DFT results

crystal & space group & functional & remark & result \\
\hline
In3 Ir2 Mg3 Rh1 & P-62m, hexagonal & PBEsol & - & near-Fermi-level density of states (DOS, window half-width ≈ 0.2 eV) 0.464 states/eV per atom; shear modulus (VRH average) 45.87 GPa; Young's modulus (Voigt–Reuss–Hill average) 122.1 GPa; elastic stiffness constant C11 203.6 GPa; elastic stiffness constant C12 99.79 GPa; elastic stiffness constant C13 79.00 GPa \\
Li3 Na1 Se4 Zr1 & P-43m, cubic & PET-OMat-S+D3(BJ) (machine-learned potential) & without LO-TO splitting & highest phonon wavenumber at q = 0 (without LO–TO splitting) 421 cm⁻¹ \\